DFT results

Task: estimate the PBEsol result for the (100) SrAu3Sn2 surface (C2/m) (t_film = 8.3 Å).
Answer: vacuum work function 4.00 eV

Q: What does r²SCAN+rVV10 give for TaNb2WCo8 (P3m1)?
A: The D(E) averaged from about 0.4 eV below to about 0.4 eV above E_F is 1.392 states/eV per atom.